Calculated properties

* second intermediate in the aqueous cleavage of the Si-N bond of Si(NH2)3-NHSiH3 (a cluster model of silicon nitride) by H3PO4 with H3O⁺, 3 further explicit waters, etchant at 1 mol/L, its parts already together, associative path; at this point: adduct: B3LYP-D4/C-PCM Si–N distance to the leaving group 1.706 Å, new-bond length d(Si–O) 1.645 Å, angle between the newly formed bond and the leaving-group bond 125 degrees
* sinoite (disilicon dinitride oxide), Sb at the Si position (SbSi), charge 0, spin 1/2, about C1 symmetry, nucleus: N with 2 Si at 1.71 to 1.72 Å and 1 Sb at 2.02 Å, 2.02 Å from the atom with the most spin: HSE06 hybrid DFT p-projected spin magnetization within the atom's PAW sphere 0.010 electrons
* clean Ge(100)-p(2×2) with buckled dimers, C atom (bonded to 3 H and C; one of 2 alike) of intact adsorbed iPrOH, coverage 0.78 × 10¹⁴ cm⁻²: HSE06 ΔSCF on r²SCAN+rVV10 geometries (remark: not checked against measurements) core-level C 1s binding-energy shift (relative to C bonded to 3 H and C in gaseous iPrOH) -0.77 eV
* Cl_O in amorphous In-Ga-Zn-O (In:Ga:Zn = 4:2:3), site average, E_F at the conduction-band edge, referenced to ½Cl2 and ½O2: DD-PBE0 (remark: a learned potential made the glass; not checked against measurements) defect formation energy, q = +1 2.06 eV
* non-crystalline In-Zn oxide of metal composition In:Zn = 1:1, O atom (bonded to 3 In and 1 Zn; 2.73 Å from the defect) at an O vacancy (charge +2; the missing O was bonded to 3 In and 1 Zn; nearest metals Zn at 2.1 Å, In at 2.4 Å, In at 2.6 Å, In at 2.7 Å and Zn at 2.8 Å): HSE06 on r²SCAN geometries (remark: such values missed their lab check; a learned potential made the glass) ¹⁷O NMR quadrupolar coupling parameter C_Q 3.08 MHz
* CF3C(O)2CHC(O)CF(O)O adsorbed on the Cu(111) surface: r²SCAN+rVV10//rev-vdW-DF2 (remark: the same calculation in rev-vdW-DF2 missed its lab check) formation energy (gas-phase reference states: H2O, CH4, HF, H2) 11.03 eV
* α-cristobalite SiO2(101) with 4.9 Q³ silanols/nm², O atom (in Cl3H2Hf2O3; bonded to 2 Hf) of the adsorbed product of the step Hf-O-H* + HfCl4 → Hf-O-HfCl3* + HCl (earlier: HfCl4 binds at O-H and loses Cl as HCl, then H2O replaces the grafted group's Cl with OH, releasing HCl (three times)), coverage 0.61 × 10¹⁴ cm⁻²: PBEsol ΔSCF on r²SCAN+rVV10 geometries (remark: not checked against measurements; the product may have lower forms) ΔE_B(O 1s) relative to O bound to 2 H in H2O(g) -3.39 eV
* a free-standing (100) film of 6 cation layers cut from α-PbO2-type (Pbcn) TiO2, indexed on a 4.5 × 5.5 × 4.9 Å cell, bare: PBEsol on r²SCAN+rVV10 geometries (remark: not checked against measurements; these methods wrongly put other TiO2 phases below rutile) energy relative to bulk rutile (P42/mnm) 340.0 meV per cation, ΔE_bulk of the parent crystal vs. rutile (P42/mnm) -23.0 meV per cation
* a-In–Ga–Zn–O with cation ratio In:Ga:Zn = 1:1:4, O atom (bonded to 1 In and 2 Zn; 3.47 Å from the defect) at interstitial H (charge +1; as a hydroxyl; nearest metals Zn at 2.4 Å, Zn at 2.4 Å, Zn at 2.5 Å, Zn at 2.7 Å and Zn at 2.8 Å): r2SCAN meta-GGA (remark: not checked against measurements; a learned potential made the glass; without the cell's charged background, about 0.2 eV higher per unit of positive charge; with the core hole its sign may differ) initial-state O 1s core-level shift (CLS) from the mean O binding energy in the defect-free film -0.69 eV, initial-state ΔBE(O 1s) vs. the same atom without the defect -0.04 eV
* the reaction BC* → B* + C* on Ir(111): RPBE//rev-vdW-DF2 activation barrier relative to the adsorbed reactant 0.99 eV
* O-precovered Ru(10-15) (8.9 O per nm²) with adsorbed NH3, simulation cell of 1.35 nm² in the surface plane: optB88-vdW//rev-vdW-DF2 (remark: the same calculation in rev-vdW-DF2 missed its lab check on clean surfaces; the layer rearranges into a higher form than its reference, and a lower one may exist; the search may have missed a lower arrangement of the layer) E_ad (negative = bound) -1.64 eV, E_ads − E_ads(clean surface), positive if weaker -0.31 eV
* a-In–Ga–Zn–O with cation ratio In:Ga:Zn = 3:2:1, In atom (bonded to 5 O; to 6 O without the defect; 3.15 Å from the defect) at an O vacancy holding two H (charge +2; as one H on metal and a hydroxyl; the missing O was bonded to 2 In, 1 Ga and 1 Zn; nearest metals Ga at 1.9 Å, Zn at 2.4 Å, In at 2.7 Å, In at 3.0 Å and In at 3.7 Å): LAK on r²SCAN geometries (remark: such values missed their lab check, which had only other elements; a learned potential made the glass) C_Q (e²qQ/h) of ¹¹⁵In 227 MHz
* the reaction CH3CH2CH2CH2* → CH3CH2CH2CH* + H* on Al/Ni-terminated NiAl(110): harmonic transition-state theory on rev-vdW-DF2 (remark: this method missed its lab check on barriers) log10 of the forward rate constant in s⁻¹ at 200 °C 6.2, log10 of the forward rate constant in s⁻¹ at 300 °C 7.4, log10 of the forward rate constant in s⁻¹ at 400 °C 8.3, log10 of the backward rate constant in site⁻¹ s⁻¹ at 300 °C and unit coverages 8.9
* H-covered GaN(0001) surface, neutral Mg atom on Ga's site, 3/4 ML H, 1.05 nm² supercell: r²SCAN+rVV10 (remark: this method missed its lab check; includes a rearrangement of the surface; other bonds change too; the polar slab has an unscreened field) segregation energy from the fifth atomic layer to the top atomic layer (a covered site) (negative if favourable) -0.74 eV
* the aqueous equilibrium [CrF3(H2O)3] + F⁻ ⇌ [CrF4(H2O)2]⁻ + H2O: ωB97M-V/SMD//B3LYP-D4 with 12 explicit outer waters (remark: this method missed its lab check; the method's mean absolute error on like measurements is 1.8 log units) decadic logarithm of the complexation constant at 25 °C 1.8, standard Gibbs energy of reaction (Δ_rG°) at 25 °C -10.5 kJ mol⁻¹
* loss of one H atom from adsorbed CHNC(CH3)NC to the Co/Si-terminated CoSi(100) surface, leaving CNC(CH3)NC* and H*: harmonic transition-state theory on rev-vdW-DF2 (remark: this method missed its lab check on barriers) log10 of the forward rate constant in s⁻¹ at 200 °C 6.8, log10 of the forward rate constant in s⁻¹ at 300 °C 8.0, log10 of the forward rate constant in s⁻¹ at 400 °C 8.9, log10 of the backward rate constant in site⁻¹ s⁻¹ at 300 °C and unit coverages 9.1
* atomic H adsorbed on amorphous InGaZnO4 with 6.9 OH per nm², coverage 0.86 per nm²: r²SCAN+rVV10 (remark: not checked against measurements; a self-trapped state could be lower; the gap nearly closes, so it's sensitive to the cell and method; one small patch, and a learned potential made the glass; the surface is metastable, as it has a lower form; a bond of the surface opens) energy of adsorption, negative when adsorption is favorable -2.50 eV, ΔE_ads relative to ½ H2(g) -0.16 eV
* Ge–Ge scission by F⁻ in aqueous media (germanium modeled as the GeH2(GeH3)–GeH3 cluster), adduct-free direct pathway, 1 M etchant, 3 added explicit waters: ωB97M-V/SMD//B3LYP-D4 (remark: this method missed its lab check; no saddle was found, so a constrained structure stands in for it) electronic energy of the first transition state relative to the separated reactants (Ge-F forms and Ge-Ge breaks) 83.4 kJ/mol
* gallium nitride (GaN), Mn at the Ga position (MnGa), charge state -1, 5 unpaired electrons, free-carrier scattering neglected, defect concentration 1 × 10²⁰ cm⁻³: PBEsol (partly with r²SCAN force constants) + T-matrix and Boltzmann transport (remark: the same calculation in r2SCAN missed its lab check on dopants that give free carriers; the defect's scattering is probably a little low; leaves out scattering by the defect's spin or reorientation) phonon thermal conductivity normal to the c-axis at room temperature 157 W/mK, phonon thermal conductivity parallel to the c-axis at room temperature 157 W/mK
* SiCl adsorbate on the Si/Ti-terminated Ti5Si3(0001) facet: RPBE//rev-vdW-DF2 (remark: the same calculation in rev-vdW-DF2 missed its lab check; the program warned about an electronic state) formation energy E_f with respect to gaseous SiH4, HCl and H2 -1.08 eV
* ordered Ge0.25Si0.75 (P-4m2), Cd at the Ge position (CdGe), ordered alloy: r²SCAN with HSE06 band edges (remark: a charge may not be stable; this method missed its lab check) charge-state transition level (−/2−) referenced to the VBM 0.80 eV, charge-state transition level (−/2−) under the CBM 0.12 eV
* a-In–Ga–Zn–O with cation ratio In:Ga:Zn = 3:1:2, O atom (neighbours Zn at 2.04 Å (which has 5 O), Zn at 2.05 Å (5 O), In at 2.12 Å (3 O), In at 2.20 Å (6 O); 2.85 Å from the defect) at an O vacancy holding one H (charge 0; as H on metal; the missing O was bonded to 3 In; nearest metals In at 2.0 Å, In at 2.2 Å, In at 2.4 Å, Zn at 3.4 Å and Zn at 3.5 Å): LAK on r²SCAN geometries (remark: a learned potential made the glass; it may ionize in a larger cell; this form is never the stable one in HSE06) l = 0 component of the spin population in the atom's PAW augmentation sphere 0.005 electrons, p-projected spin density integrated over the atomic PAW sphere 0.045 electrons
* PtAl2 (Fm-3m), N trapped at a vacancy of Al, N next to 4 Al, one Pt atom moved from its own site to a site of Al, including the vacancy's formation, N taken from N2 gas, removed Al referred to the pure element: r2SCAN meta-GGA (remark: not checked against measurements) dissolution energy neglecting zero-point vibrations 2.70 eV, E_sol (with ZPE) 2.71 eV
* a vacancy of Li at the 180° domain wall on (11-20) in R3c LiTaO3, the Y wall, charge -1, defect at (0.25, 0.25, 0.25) of the non-polar parent's rhombohedral cell, one defect per 81 Å² of wall: LDA on r²SCAN+rVV10 geometries (remark: not checked against measurements; uncorrected for its images' field, which can attract the wall) barrier to the wall stepping through the defect in the more favourable direction 0.081 eV, energy barrier for the domain wall to step through the defect in the harder direction 0.108 eV, E_a for domain-wall motion past the defect (overall, easy direction) 0.181 eV, largest overall uphill energy for the domain wall to get past the defect, harder of the two directions 0.181 eV